When Mn on Hf's site in HfZrO4 in Pc (polar orthorhombic phase, Hf and Zr in alternate (001) planes, charge -2, spin 5/2, about C1 symmetry, nucleus: Zr with 7 O at 2.06 to 2.26 Å, 3.43 Å from the atom with the most spin) is calculated with PBEsol on HSE06 geometries (remark: hardly checked against measurements for such a metal; the isotropic part is numerically unsure by about 3 MHz; the isotropic part lacks core polarization), the a_iso(⁹¹Zr) is -0.43 MHz.
When an O–Cl defect pair (O_{i}–Cl_{O}) in monoclinic ZrO2 (charge -2, spin 1/2, on the O site with 3 Zr at a mean 2.09 Å, about C1 symmetry, nucleus: Zr with 6 O at 2.11 to 2.28 Å and 1 Cl at 2.48 Å, with the most spin) is calculated with r²SCAN on HSE06 geometries (remark: hardly checked against measurements for such a metal; much of the isotropic part may be the PAW potential's error; the isotropic part is numerically unsure by about 3 MHz; the orbital term is left out, and may be large; the isotropic part lacks core polarization; in a test radical the isotropic part was over 25% off the all-electron value), the a_iso(⁹¹Zr) is 57.9 MHz.
When F on O's site next to a vacancy of O in ZrSiO4 in I41/amd (charge 0, spin 1/2, about Cs symmetry, nucleus: Zr with 6 O at 2.11 to 2.27 Å and 1 F at 2.28 Å, 3.07 Å from the atom with the most spin) is calculated with DD-PBE0 on HSE06 geometries (remark: hardly checked against measurements for such a metal; this charge is never the stable one; much of the isotropic part may be the PAW potential's error; the isotropic part is numerically unsure by about 3 MHz; the orbital term is left out, and may be large; the isotropic part lacks core polarization), the a_iso(⁹¹Zr) is -47.2 MHz.
We ran PBEsol on HSE06 geometries on a vacancy–Zr defect pair (Va_{O}–Zr_{La}) in hexagonal La2O3 (charge 0, spin 1/2, on the O site with 4 La at a mean 2.39 Å, about Cs symmetry, nucleus: Zr with 4 O at 2.06 to 2.24 Å, part of the defect and with the most spin) (remark: hardly checked against measurements for such a metal; this charge is never the stable one; the isotropic part is numerically unsure by about 3 MHz; the isotropic part lacks core polarization) and found that its a_iso(⁹¹Zr) is 28.7 MHz.
When Si on Y's site next to Zr on Y's site in cubic Y2O3 in Ia-3 (charge +1, spin 1/2, on the Y site with 6 O at a mean 2.28 Å and the Y site with 6 O at a mean 2.28 Å, about C1 symmetry, nucleus: Zr with 6 O at 2.05 to 2.76 Å, part of the defect and with the most spin) is calculated with PBEsol on HSE06 geometries (remark: hardly checked against measurements for such a metal; this charge is never the stable one; much of the isotropic part may be the PAW potential's error; the isotropic part is numerically unsure by about 3 MHz; the orbital term is left out, and may be large; the isotropic part lacks core polarization), the a_iso(⁹¹Zr) is -138 MHz.
We ran DD-PBE0 on HSE06 geometries on a Zr–Be defect pair (Zr_{Ga}–Be_{Ga}) in monoclinic Ga2O3 (charge +1, spin 1/2, on the Ga site with 4 O at a mean 1.84 Å and the Ga site with 6 O at a mean 2.00 Å, about C1 symmetry, nucleus: Zr with 6 O at 2.02 to 2.16 Å, part of the defect, 4.69 Å from the atom with the most spin) (remark: the isotropic part is numerically unsure by about 3 MHz; the isotropic part lacks core polarization) and found that its a_iso(⁹¹Zr) is -0.10 MHz.
We ran HSE06 hybrid DFT on a Zr–Lu defect pair (Zr_{Hf}–Lu_{Hf}) in monoclinic HfO2 (charge +1, spin 1, about C1 symmetry, nucleus: Zr with 7 O at 2.07 to 2.18 Å, part of the defect, 3.69 Å from the atom with the most spin) (remark: the isotropic part is numerically unsure by about 3 MHz; the isotropic part lacks core polarization) and found that its a_iso(⁹¹Zr) is 6.28 MHz.
We ran DD-PBE0 on HSE06 geometries on a Zr–Ge defect pair (Zr_{Al}–Ge_{Al}) in 2H-AlN (charge +1, spin 1/2, about Cs symmetry, nucleus: Zr with 5 N at 2.04 to 2.71 Å, part of the defect and with the most spin) (remark: hardly checked against measurements for such a metal; this charge is never the stable one; much of the isotropic part may be the PAW potential's error; the isotropic part is numerically unsure by about 3 MHz; the orbital term is left out, and may be large; the isotropic part lacks core polarization) and found that its a_iso(⁹¹Zr) is 89.3 MHz.